{"compound": "TiMo2C3", "space_group": "P6_3/mmc", "method": "DFT-r2SCAN", "theoretical density [g/cm3]": 7.51, "cohesive energy [eV per atom]": 6.95, "electronic density of states at the Fermi level N(E_F) [per eV per atom]": 0.19}
{"compound": "LiTlAs2O6", "space_group": "P-3", "method": "r²SCAN+rVV10", "theoretical density [g/cm3]": 6.07, "energy relative to competing phases [meV per atom]": 3, "cohesive energy [eV per atom]": 4.25}
{"compound": "Co2(AsO4)Cl", "space_group": "I41/amd", "method": "r²SCAN+U", "theoretical density [g/cm3]": 4.37, "energy relative to competing phases [meV per atom]": 87}
{"compound": "anatase-type ZrO2", "space_group": "I41/amd", "method": "DFT-r2SCAN", "theoretical density [g/cm3]": 4.75, "energy relative to competing phases [meV per atom]": 48, "cohesive energy [eV per atom]": 7.48, "measured": "ZrO2 (phase not stated): density 5.76 g/cm³, cohesive energy 7.573 eV per atom (heats of formation)"}
{"compound": "Re3Se4Br", "space_group": "P-1", "method": "r²SCAN+rVV10", "theoretical density [g/cm3]": 8.50, "energy relative to competing phases [meV per atom]": -28, "cohesive energy [eV per atom]": 5.03}
{"compound": "MgCo6Ge6", "space_group": "P6/mmm", "method": "DFT-PBE", "theoretical density [g/cm3]": 7.88, "energy relative to competing phases [meV per atom]": 7, "cohesive energy [eV per atom]": 4.38, "electronic density of states at the Fermi level N(E_F) [per eV per atom]": 0.40}
{"compound": "Hf2MnFe", "space_group": "P4/mmm", "method": "DFT-r2SCAN", "theoretical density [g/cm3]": 11.89, "energy relative to competing phases [meV per atom]": 97, "cohesive energy [eV per atom]": 5.23, "electronic density of states at the Fermi level N(E_F) [per eV per atom]": 0.68}
{"compound": "CdZn2V6O12", "space_group": "C2/c", "method": "r²SCAN+U", "theoretical density [g/cm3]": 5.32, "energy relative to competing phases [meV per atom]": 4}
{"compound": "LuHfTaO6", "space_group": "P2/c", "method": "DFT-r2SCAN", "theoretical density [g/cm3]": 9.40, "energy relative to competing phases [meV per atom]": 35, "cohesive energy [eV per atom]": 7.55}
{"compound": "Cs2CoCrO4", "space_group": "I-4", "method": "r²SCAN+rVV10", "theoretical density [g/cm3]": 5.23, "cohesive energy [eV per atom]": 4.54}
{"compound": "CsKMn2P2", "space_group": "P4/nmm", "method": "DFT-r2SCAN", "theoretical density [g/cm3]": 3.78, "energy relative to competing phases [meV per atom]": -1, "cohesive energy [eV per atom]": 3.14}
{"compound": "SrHgSiS4", "space_group": "Ama2", "method": "DFT-PBE", "theoretical density [g/cm3]": 4.23, "energy relative to competing phases [meV per atom]": -9, "cohesive energy [eV per atom]": 3.65}